Computed values

r2SCAN gives Pt15TcSe16 (Fmmm) a magnetic moment per atom of 0.00 Bohr magnetons per atom.